At the DFT-r2SCAN level, interstitial H next to interstitial O in HfZrO4 (space group Pc) (polar orthorhombic phase, Hf and Zr in alternate (001) planes, charge -1, at a 3-fold site of O, C1 symmetry, local vibrational mode: the 3rd highest of 3 found about its light atoms, a bend or wag of H across its bond to O) (remark: further local modes may be missing) shows a harmonic frequency of 916 cm-1 and a harmonic vibrational frequency with ¹⁸O substituted for ¹⁶O at the defect O atom of 914 cm-1. According to r2SCAN+rVV10, the etch step (*Ge)(*GeH)(*Si)SiH + HCl(g) → (*Ge)(*Si)SiHCl + *GeH2 (HCl breaking the Si-Ge dimer bond) on 2×1-reconstructed Si0.5Ge0.5(100) surface, one H per dimer atom (bonded neighbors of one Si in the initial state: H (1.49 Å), Si (2.36 Å), Ge (2.40 Å), Ge (2.45 Å), lateral cell area 1.22 nm²) (remark: one random arrangement of the alloy) has a change in zero-point energy on adsorption, before reaction of 0.03 eV and a zero-point correction to ΔEr, infinitely separated reactants to product of 0.06 eV. At the harmonic transition-state theory on RPBE//rev-vdW-DF2 level, the reaction HI* → H* + I* on Al-terminated θ-CuAl2(001) precovered with 10.9 F per nm² (in-plane cell area 1.46 nm²) (remark: the layer has a lower arrangement that the search missed; the surface itself rearranges; counts from the reactant's rearranged layer; the top may be too high, as its layer is in a higher form than the reactant's; the search may have missed a lower arrangement of the layer; may include a further rebuilding of the surface; any barrier to entering the layer is left out; only an estimate, as no saddle converged) shows a log10(reaction probability per collision from the gas) at 300 °C, site blocking by the layer ignored of -7.4. According to r2SCAN+rVV10, one CO2 molecule in a-SiC:H with 42 at.% H (modeled as Si40C44H60) (site of lowest insertion energy in one supercell, nearest atom of the unperturbed glass 2.25 Å from its center, tightest contact O–H 2.35 Å) (remark: not checked against measurements; the glass is a bond-switching model; for the intact gas, which may also react with the glass) has a binding energy of the dissolved species in the host (free gas as zero, negative if bound) of -0.23 eV and a zero-point vibrational energy (ZPVE) correction to the solution energy of 0.03 eV.